Computed values

[r2SCAN meta-GGA] NbTi3N4 (Pm-3m, No. 221): average vacancy-set energy = 0.59 eV
[r2SCAN+rVV10] CaCu5-type Ni5La: average vacancy-set energy = 1.30 eV
[r2SCAN meta-GGA] IrNiGe2 (P2_1/m, No. 11): average vacancy-set energy = 1.74 eV
[r2SCAN meta-GGA] LaFeGe3 (I4mm): average vacancy-set energy = 1.55 eV
[r2SCAN meta-GGA] ε-Cu3Sb (Pmmn, No. 59): average vacancy-set energy = -0.16 eV
[r2SCAN meta-GGA] Cu7Ge (Pmmn): average vacancy-set energy = 0.39 eV
[r2SCAN meta-GGA] Al3ZnSc2Ge4 (Pm, No. 6): average vacancy-set energy = 0.49 eV
[GGA-PBEsol] fluorite-type Al2Cu: average vacancy-set energy = 1.82 eV
[r2SCAN meta-GGA] FeGa2Al6 (I4/mmm): average vacancy-set energy = 0.26 eV
[r2SCAN meta-GGA] B2 AuY: average vacancy-set energy = 1.11 eV
[r2SCAN meta-GGA] Ga3Sc5 (C2/m, No. 12): average vacancy-set energy = 1.91 eV
[r2SCAN meta-GGA] Al6CrHf (P4/mmm, No. 123): average vacancy-set energy = 1.47 eV
[r2SCAN meta-GGA] Al20Cr2Y (Fd-3m, No. 227): average vacancy-set energy = 0.48 eV
[r2SCAN meta-GGA] Y2Co2Ga (Immm): average vacancy-set energy = 1.57 eV
[r2SCAN meta-GGA] Ag3Pt2 (R-3m, No. 166): average vacancy-set energy = 0.81 eV